First-principles data

An O atom (bonded to 1 In and 4 Zn at 1.97 to 2.43 Å) in a-InZnO (In:Zn = 1:2) (pristine, quenched model 7) was studied in LAK on r2SCAN geometries (remark: such values missed their lab check; a learned potential made the glass), where its ¹⁷O NMR quadrupolar coupling parameter C_Q equals 2.39 MHz.
An O atom (bonded to 1 In and 3 Zn; 2.73 Å from the defect) at an O vacancy holding two H (charge +2; as one H on metal and a hydroxyl; the missing O was bonded to 3 In and 1 Zn; nearest metals In at 2.1 Å, In at 2.1 Å, Zn at 2.5 Å, In at 2.6 Å and Zn at 3.2 Å) in amorphous mixed oxide of indium, gallium and zinc in the atomic proportions 2:1:3 was studied in r2SCAN meta-GGA (remark: such values missed their lab check; a learned potential made the glass), where its ¹⁷O NMR quadrupolar coupling parameter C_Q equals -0.80 MHz and its EFG tensor asymmetry equals 0.72.
Within LAK on r2SCAN geometries, an O atom (bonded to 3 In and 1 Ga; 3.61 Å from the defect) at an O vacancy with one H 2.3 Å away (charge -1; as H on metal; the missing O was bonded to 3 In and 1 Ga; the metals nearest to the vacant site are In at 1.9 Å, In at 1.9 Å, Ga at 2.1 Å, In at 2.6 Å and Ga at 3.6 Å) in InGaZnO4 (amorphous) (remark: such values missed their lab check; a learned potential made the glass; it may ionize in a larger cell; metals trap two of the electrons, and in HSE06 such forms are almost never as stable as charge +1) is found to have a ¹⁷O NMR quadrupolar coupling parameter C_Q of -2.40 MHz.
An O atom (bonded to 2 In and 1 Ga; 3.22 Å from the defect) at an O vacancy (charge 0; the missing O was bonded to 3 In; nearest metals In at 1.9 Å, In at 1.9 Å, In at 2.5 Å, In at 3.0 Å and Ga at 3.4 Å) in amorphous mixed oxide of indium, gallium and zinc in the atomic proportions 3:2:1 was studied in HSE06 on r2SCAN geometries (remark: such values missed their lab check; a learned potential made the glass), where its ¹⁷O NMR quadrupolar coupling parameter C_Q equals -4.40 MHz.
An O atom (bonded to 1 In, 1 Ga and 1 Zn; 2.66 Å from the defect) at interstitial H (charge -1; as H on metal; nearest metals In at 1.8 Å, Ga at 2.2 Å, Ga at 2.5 Å, Ga at 2.7 Å and In at 2.8 Å) in amorphous In-Ga-Zn oxide (In:Ga:Zn = 1:4:1) was studied in r2SCAN meta-GGA (remark: such values missed their lab check; a learned potential made the glass; usually not the lowest form at this charge; includes a lasting rearrangement of the glass), where its ¹⁷O NMR quadrupolar coupling parameter C_Q equals 4.45 MHz and its EFG tensor asymmetry equals 0.55.
An O atom (bonded to 2 Ga and 2 Zn; 3.18 Å from the defect) at an O vacancy (charge 0; the missing O was bonded to 2 Ga and 1 Zn; nearest metals Ga at 1.5 Å, Ga at 1.6 Å, Zn at 2.4 Å, Ga at 3.3 Å and Zn at 3.5 Å) in amorphous mixed oxide of indium, gallium and zinc in the atomic proportions 1:3:6 was studied in r2SCAN meta-GGA (remark: such values missed their lab check; a learned potential made the glass), where its ¹⁷O NMR quadrupolar coupling parameter C_Q equals 2.36 MHz and its EFG tensor asymmetry equals 0.26.
An O atom (bonded to 2 In and 1 Zn; 1.71 Å from the defect) at interstitial H (charge -1; as a hydroxyl; nearest metals Zn at 2.5 Å, In at 2.7 Å, In at 2.8 Å, In at 3.0 Å and Zn at 3.1 Å) in amorphous mixed oxide of indium, gallium and zinc in the atomic proportions 2:1:2 was studied in LAK on r2SCAN geometries (remark: such values missed their lab check; a learned potential made the glass; metals trap two of the electrons, and in HSE06 such forms are almost never as stable as charge +1; includes a lasting rearrangement of the glass), where its ¹⁷O NMR quadrupolar coupling parameter C_Q equals 4.04 MHz.
An O atom (bonded to 2 In and 2 Zn; 2.50 Å from the defect) at an O vacancy (charge 0; the missing O was bonded to 2 In and 2 Zn; nearest metals In at 1.5 Å, Zn at 1.8 Å, Zn at 2.2 Å, Ga at 3.0 Å and In at 3.1 Å) in amorphous mixed oxide of indium, gallium and zinc in the atomic proportions 1:1:4 was studied in HSE06 on r2SCAN geometries (remark: such values missed their lab check; a learned potential made the glass), where its ¹⁷O NMR quadrupolar coupling parameter C_Q equals -2.87 MHz.
An O atom (bonded to 1 In, 1 Ga and 1 Zn; 2.83 Å from the defect) at an O vacancy holding two H (charge +2; as one H on metal and a hydroxyl; the missing O was bonded to 3 In and 1 Zn; nearest metals In at 2.1 Å, In at 2.3 Å, Zn at 2.3 Å, In at 2.6 Å and Ga at 3.3 Å) in amorphous mixed oxide of indium, gallium and zinc in the atomic proportions 4:1:1 was studied in r2SCAN meta-GGA (remark: such values missed their lab check; a learned potential made the glass), where its ¹⁷O NMR quadrupolar coupling parameter C_Q equals 4.80 MHz and its EFG tensor asymmetry equals 0.47.
Within r2SCAN with semicore states, an O atom (bonded to 3 In and 1 Zn at 1.98 to 2.28 Å) in amorphous In-Ga-Zn oxide (In:Ga:Zn = 5:1:6) (defect-free, quenched sample 7) (remark: such values missed their lab check; a learned potential made the glass) is found to have a ¹⁷O NMR quadrupolar coupling parameter C_Q of -1.55 MHz.
Within LAK on r2SCAN geometries, an O atom (bonded to 2 Ga and 1 Zn at 1.81 to 2.08 Å) in amorphous Ga-Zn oxide (Ga:Zn = 1:2) (defect-free, quenched sample 7) (remark: such values missed their lab check; a learned potential made the glass; the sign means little, as η is near 1) is found to have a ¹⁷O NMR quadrupolar coupling parameter C_Q of -4.45 MHz.
An O atom (bonded to 2 Ga and 1 Zn; 3.01 Å from the defect) at an O vacancy (charge +2; the missing O was bonded to 2 Ga and 1 Zn; nearest metals Ga at 1.8 Å, Zn at 2.4 Å, Ga at 2.5 Å, Ga at 3.2 Å and Ga at 3.5 Å) in amorphous Ga-Zn oxide (Ga:Zn = 5:1) was studied in HSE06 on r2SCAN geometries (remark: such values missed their lab check; a learned potential made the glass), where its ¹⁷O NMR quadrupolar coupling parameter C_Q equals -5.91 MHz.
An O atom (bonded to 2 Ga and 2 Zn; 3.24 Å from the defect) at an O vacancy holding two H (charge +2; as one H on metal and a hydroxyl; the missing O was bonded to 2 Ga and 1 Zn; nearest metals Ga at 1.8 Å, Zn at 2.2 Å, Ga at 2.9 Å, Zn at 3.1 Å and Ga at 3.2 Å) in a-GaZnO (Ga:Zn = 1:1) was studied in HSE06 on r2SCAN geometries (remark: such values missed their lab check; a learned potential made the glass; the sign means little, as η is near 1), where its ¹⁷O NMR quadrupolar coupling parameter C_Q equals 4.06 MHz.
An O atom (bonded to 1 In and 2 Ga; 3.21 Å from the defect) at an O vacancy (charge 0; the missing O was bonded to 3 In; nearest metals In at 1.6 Å, In at 2.2 Å, In at 2.6 Å, In at 2.8 Å and Ga at 3.0 Å) in a-InGaO (In:Ga = 3:1) was studied in r2SCAN meta-GGA (remark: such values missed their lab check; a learned potential made the glass), where its ¹⁷O NMR quadrupolar coupling parameter C_Q equals 5.10 MHz and its EFG tensor asymmetry equals 0.38.
An O atom (bonded to 2 In and 1 Ga; 3.62 Å from the defect) at interstitial H (charge -1; as a hydroxyl; nearest metals Zn at 2.3 Å, Zn at 2.4 Å, Ga at 2.5 Å, Ga at 2.6 Å and Zn at 2.7 Å) in amorphous mixed oxide of indium, gallium and zinc in the atomic proportions 2:3:1 was studied in r2SCAN meta-GGA (remark: such values missed their lab check; a learned potential made the glass; metals trap two of the electrons, and in HSE06 such forms are almost never as stable as charge +1), where its ¹⁷O NMR quadrupolar coupling parameter C_Q equals 5.42 MHz and its EFG tensor asymmetry equals 0.26.
Within r2SCAN with semicore states, an O atom (bonded to 1 Ga and 3 Zn at 1.88 to 2.08 Å) in amorphous In-Ga-Zn oxide (In:Ga:Zn = 1:1:2) (defect-free, quenched sample 8) (remark: such values missed their lab check; a learned potential made the glass) is found to have a ¹⁷O NMR quadrupolar coupling parameter C_Q of -4.23 MHz.
An O atom (bonded to 1 In and 2 Ga; 3.64 Å from the defect) at interstitial H (charge +1; as a hydroxyl; nearest metals Ga at 2.3 Å, In at 2.4 Å, In at 2.6 Å, Ga at 2.7 Å and In at 2.9 Å) in a-InGaO (In:Ga = 1:2) was studied in LAK on r2SCAN geometries (remark: such values missed their lab check; a learned potential made the glass; the sign means little, as η is near 1), where its ¹⁷O NMR quadrupolar coupling parameter C_Q equals 4.22 MHz.
Within LAK on r2SCAN geometries, an O atom (bonded to 2 In and 1 Ga; 3.21 Å from the defect) at interstitial H (charge +1; as a hydroxyl; nearest metals Ga at 2.5 Å, Ga at 2.6 Å, In at 2.8 Å, Ga at 2.8 Å and Ga at 2.8 Å) in a-InGaO (In:Ga = 1:5) (remark: such values missed their lab check; a learned potential made the glass; includes a lasting rearrangement of the glass) is found to have a ¹⁷O NMR quadrupolar coupling parameter C_Q of 4.46 MHz.
Within HSE06 on r2SCAN geometries, an O atom (bonded to 1 Ga and 2 Zn; 3.09 Å from the defect) at interstitial H (charge -1; as a hydroxyl; nearest metals Ga at 2.4 Å, Ga at 2.4 Å, Ga at 2.6 Å, Ga at 2.9 Å and Ga at 3.0 Å) in a-GaZnO (Ga:Zn = 2:1) (remark: such values missed their lab check; a learned potential made the glass; metals trap two of the electrons; includes a lasting rearrangement of the glass) is found to have a ¹⁷O NMR quadrupolar coupling parameter C_Q of 5.32 MHz.
An O atom (bonded to 4 In at 2.11 to 2.44 Å) in amorphous In-Zn oxide (In:Zn = 5:1) (defect-free, quenched sample 4) was studied in LAK on r2SCAN geometries (remark: such values missed their lab check; a learned potential made the glass), where its ¹⁷O NMR quadrupolar coupling parameter C_Q equals 1.94 MHz.
Within HSE06 on r2SCAN geometries, an O atom (bonded to 3 In; 2.93 Å from the defect) at an O vacancy holding one H (charge +1; as H on metal; the missing O was bonded to 3 In; nearest metals In at 2.1 Å, In at 2.2 Å, In at 2.3 Å, In at 3.1 Å and In at 3.2 Å) in In2O3 (amorphous) (remark: such values missed their lab check; a learned potential made the glass) is found to have a ¹⁷O NMR quadrupolar coupling parameter C_Q of 5.78 MHz.
Within LAK on r2SCAN geometries, an O atom (bonded to 3 In and 1 Ga; 2.41 Å from the defect) at an O vacancy holding one H (charge +1; as H on metal; the missing O was bonded to 1 In and 2 Ga; nearest metals Ga at 1.9 Å, In at 2.2 Å, Ga at 2.4 Å, Ga at 2.9 Å and Ga at 3.5 Å) in a-InGaO (In:Ga = 1:1) (remark: such values missed their lab check; a learned potential made the glass; the sign means little, as η is near 1) is found to have a ¹⁷O NMR quadrupolar coupling parameter C_Q of -2.64 MHz.
An O atom (bonded to 3 Ga; 2.88 Å from the defect) at interstitial H (charge +1; as a hydroxyl; nearest metals Ga at 2.3 Å, Ga at 2.4 Å, Ga at 2.7 Å, Ga at 2.7 Å and Ga at 3.0 Å) in amorphous Ga2O3 was studied in LAK on r2SCAN geometries (remark: such values missed their lab check; a learned potential made the glass), where its ¹⁷O NMR quadrupolar coupling parameter C_Q equals 4.89 MHz.
An O atom (bonded to 2 In and 1 Ga; 2.85 Å from the defect) at interstitial H (charge +1; as a hydroxyl; nearest metals Ga at 2.4 Å, Ga at 2.6 Å, Ga at 2.8 Å, In at 3.1 Å and Zn at 3.1 Å) in amorphous mixed oxide of indium, gallium and zinc in the atomic proportions 2:1:1 was studied in HSE06 on r2SCAN geometries (remark: such values missed their lab check; a learned potential made the glass), where its ¹⁷O NMR quadrupolar coupling parameter C_Q equals 5.75 MHz.